Calculations on Ti3SiC4 (P-43m) with LDA (remark: doubtful: it includes the strain energy of another functional's geometry) yield an energy of mixing from SiC and TiC in the F-43m structure of 135.7 meV/atom.